DFT results

Calculations on a sheet of HAlSO with PBE yield an E_vac − E_CBM of 2.11 eV.

With r²SCAN, we obtain for substitutional Nb on the Ti site in MoTiN₂ (space group P-6m2) (x_Nb = 11.1%) a mean density of states in a window of roughly ±0.4 eV centred on EF of 0.263 states/eV per atom.